DFT results

## hexagonal niobium molybdenum nitride NbMoN₂ [#194], using the WMoN₂ cell parameters
optB88-vdW results
calculated VBM–CBM gap: 0.00 eV

## orthorhombic intermetallic Au₂AgSn [#38], ε = +4.5% along [001], all other strain components zero
MACE-MPA-0 (machine-learned potential) results
elastic strain energy: 9.863 meV atom⁻¹
uniaxial stress (+ tensile, − compressive): 3.239 GPa